DFT results

zircon-type CeSiO₄
functional: r²SCAN+rVV10
mass density: 5.10 g cm⁻³
formation energy with respect to competing phases: 22 meV per atom
E_coh: 6.82 eV atom⁻¹